DFT results

We ran PBEsol on BiPbAsSe$_5$ (P$\bar{1}$, no. 2) and found that its enthalpy of formation is -0.2 eV atom⁻¹.
When Al$_3$Pd$_4$La$_2$Si (P$\bar{4}$m2, no. 115) (+2.4% (100) biaxial strain, out-of-plane dimension fixed) is calculated with PBEsol (remark: doubtful), the electronic DOS in a window of about ±0.2 eV centered on the Fermi energy is 0.644 states/eV per atom.
We ran HISS on SnZnMn$_6$ (Pm, no. 6) (remark: doubtful: the cells may be in different spin or electronic states, so their differences needn't come from the stated change) and found that its electronic DOS in a window of about ±0.2 eV centered on the Fermi energy is 0.302 states/eV per atom, its spin polarization around the Fermi energy is 6.15 % and its maximum atom-resolved spin moment is 4.054 μ_B.
When WTiZr$_2$Si$_4$ (Pm, no. 6) is calculated with rev-vdW-DF2, the electronic DOS in a window of about ±0.2 eV centered on the Fermi energy is 0.528 states/eV per atom.
We ran SevenNet-l3i5 (machine-learned potential) on YGeTaO$_6$ (P$\bar{3}$1m, no. 162) and found that its enthalpy of formation is -2.7 eV atom⁻¹.
We ran revTPSS on TiScSrBaO$_6$ (F$\bar{4}$3m, no. 216) and found that its calculated band-gap energy is 0.0 eV.
We ran HSE06 on Be$_2$Hg$_2$MgTe$_5$ (R3m, no. 160) (at 3 GPa) and found that its calculated E$_g$ (direct) is 1.496 eV.
When Cr (Im$\bar{3}$m, no. 229) (+1% (001) biaxial strain, out-of-plane dimension fixed) is calculated with PBEsol (remark: doubtful: two programs disagree under PBEsol), the strain energy is 3.773 meV/atom.
We ran PBEsol on ordered Na$_{0.25}$Li$_{0.75}$TaO$_3$ (Im$\bar{3}$, no. 204) (remark: without LO-TO splitting) and found that its highest Γ-point phonon frequency is 885 cm⁻¹.
We ran HSE06 on ZnTe (P6$_4$22, no. 181) (under biaxial strain of -1.2% in the (11$\bar{2}$0) plane) and found that its calculated band-gap energy is 1.3 eV. In experiments on unstrained ZnTe (F-43m), the band gap is 2.26 eV (298 K).
We ran PBEsol on HfO6SnZn2 (R3) and found that its enthalpy of formation is -2.2 eV atom⁻¹.
We ran SOGGA on Pt$_5$Ta (C2/m, no. 12) and found that its volume is 15 A^3/atom.
When Ga$_3$AgFe$_2$ (P4/mmm, no. 123) is calculated with MACE-MPA-0 (machine-learned potential) (remark: doubtful: it relaxed to a cell whose proportions differ from the given one's by over 8%; without LO-TO splitting), the highest Γ-point phonon frequency is 213 cm⁻¹.
We ran mBEEF on W$_3$NbSe$_6$Te$_2$ (P$\bar{6}$m2, no. 187) (uniaxial strain ε = +0.8% along [1$\bar{1}$00]) and found that its calculated band-gap energy is 0.0 eV.
We ran PBE0 on ZnSeO4 (I41/a) (on the lattice of ZnMoO4) and found that its calculated E$_g$ (direct) is 4.223 eV.
When InAg$_2$BaSe$_4$ (I$\bar{4}$2m, no. 121) is calculated with MS0, the volume is 27 A^3/atom.
When Cs2AuBi (Cmcm) (-1.5% biaxial strain in the (100) plane) is calculated with MACE-MPA-0 (machine-learned potential), the strain energy is 1.729 meV/atom and the average in-plane normal stress (+ tensile, − compressive) is -0.400 GPa.
We ran r2SCAN on ordered In$_{0.5}$Ga$_{0.5}$P$_{0.75}$As$_{0.25}$ (Pm, no. 6) (under biaxial strain of +1.5% in the (001) plane) and found that its reciprocal of the direction-averaged inverse hole effective mass is 0.163 mₑ, its strain energy is 4.598 meV/atom and its average in-plane normal stress (+ tensile, − compressive) is 2.137 GPa.
We ran PBEsol on Na6CrS4 (P63mc) (spins ferromagnetic) and found that its electronic DOS in a window of about ±0.4 eV centered on the Fermi energy is 0.350 states/eV per atom, its spin polarization around the Fermi energy is 99.95 % and its maximum atom-resolved spin moment is 3.039 μ_B.
When Zn$_2$Fe (Pnma, no. 62) is calculated with PBEsol, the electronic DOS in a window of about ±0.4 eV centered on the Fermi energy is 0.545 states/eV per atom, the spin polarization around the Fermi energy is -35.98 % and the maximum atom-resolved spin moment is 2.198 μ_B.
We ran MACE-MPA-0 (machine-learned potential) on Cu2Se3 (Immm) and found that its enthalpy of formation is 0.0 eV atom⁻¹.
When BiTeSe$_3$ (P2$_1$/m, no. 11) (at 6 GPa) is calculated with r2SCAN, the lattice constant a is 6.492 Å, the b-axis lattice constant is 3.836 Å, the lattice constant c is 10.54 Å, the theoretical density is 7.260 g/cm3, the avg. NN distance r$_{NN}$ is 2.719 Å and the average nearest-neighbor distance at the 5-coordinate Bi site is 2.853 Å.
When GaFeMo$_2$N (P4/mmm, no. 123) is calculated with r2SCAN, the second-order elastic constant C$_{13}$ is 135.7 GPa, the second-order elastic constant C$_{33}$ is 358.3 GPa, the second-order elastic constant C$_{44}$ is 104.5 GPa, the maximum atom-resolved spin moment is 2.016 μ_B, the Voigt-Reuss-Hill Poisson ratio ν$_{VRH}$ is 0.287 and the longitudinal sound velocity v$_l$ (polycrystalline) is 6.641 km/s.
We ran optB88-vdW on CuCo$_3$TiTa (R3m, no. 160) (uniaxial strain ε = +0.8% along [0001]) and found that its electronic DOS in a window of about ±0.2 eV centered on the Fermi energy is 1.281 states/eV per atom.